the gas-phase dissociation GaH2(NEtMe)⁺ → GaH2⁺ + NEtMe by ωB97M-V//ωB97X-D3(BJ) (remark: not checked against measurements) → dissociation energy at 0 K 2.55 eV